Task: estimate the LAK result for La2MgCu2 (space group P4/mbm) (r2SCAN structure).
Answer: G/A (ballistic) across (001) 0.466 ×10¹⁵ S/m², G/A (ballistic) across (100) 0.455 ×10¹⁵ S/m², G/A (ballistic) across (110) 0.440 ×10¹⁵ S/m², G/A (ballistic) across (101) 0.473 ×10¹⁵ S/m² and G/A (ballistic) across (111) 0.471 ×10¹⁵ S/m²

Q: What does ωB97M-V//ωB97X-D3(BJ) give for the gas-phase dissociative ionization e⁻ + Sb(OH)2 → Sb(OH) + OH⁺ + 2 e⁻ (remark: not checked against measurements)?
A: The thermochemical threshold Eth(0 K) is 16.37 eV.

Q: What does r2SCAN with HSE06 band edges give for interstitial C in Al7BN8 (space group Cm) (an ordered alloy) (remark: a lower state may be missing; the host's gap may be too narrow)?
A: The transition level (+2/0) above Ev is 2.60 eV, the transition level (+2/0) below Ec is 2.48 eV, the acceptor level (0/-1) above Ev is 3.54 eV, the acceptor level (0/-1) below Ec is 1.54 eV, the double acceptor level (-1/-2) above Ev is 3.90 eV and the double acceptor level (-1/-2) below Ec is 1.18 eV.

Q: What does ωB97M-V//ωB97X-D3(BJ) give for dissociative ionization of gaseous AlCl(NH2) by electron impact to give AlCl + NH2⁺ + 2 e⁻ (remark: not checked against measurements)?
A: The thermochemical threshold Eth(0 K) is 13.40 eV.

Q: What does harmonic transition-state theory on rev-vdW-DF2 give for dissociation of adsorbed MoO2Cl into MoOCl* and O* on Si-terminated t-MoSi2(112) (tetragonal) (remark: this method missed its lab check on barriers; the saddle has no imaginary mode on a rigid slab)?
A: The log10(k_rev/s⁻¹) at 300 °C, per site at unit coverages is 4.1.

Q: What does r2SCAN+rVV10 give for RuO4 adsorbed on a full inhibitor layer of ethanol (bound by EtOH → C2H5O* + ½ H2; 6.7 per nm²) on bare TiN(100) (1.78 nm² cell) (remark: not checked against measurements; its electronic state is in doubt; the adsorbed precursor is ionized, so this holds only at about one per cell)?
A: The molecular E_ads, negative for exothermic adsorption is -1.09 eV.

Q: What does ωB97X-D3(BJ) give for gaseous Rh(MeCp)2⁺ (singlet, cation of: bis(methylcyclopentadienyl)rhodium)?
A: The stockholder (Hirshfeld) charge on Rh is 0.45 e and the Hirshfeld charge on each methylcyclopentadienyl ligand is 0.28 e.

Task: estimate the HSE06 result for the O_C–O_C center in 4H-carborundum (4H polytype, charge +1, spin 1/2, on the hexagonal site of C and the hexagonal site of C, about C1 symmetry, nucleus: C with 4 Si at 1.87 to 1.89 Å, 1.87 Å from the atom with the most spin) (remark: this charge is never the stable one).
Answer: smallest-magnitude principal value of the ¹³C hyperfine tensor 30.0 MHz, A(¹³C) principal value (second largest in magnitude) 30.6 MHz, largest-magnitude principal component of the carbon-13 HFC tensor 47.2 MHz and core-polarization contribution to the ¹³C isotropic hyperfine coupling constant -4.61 MHz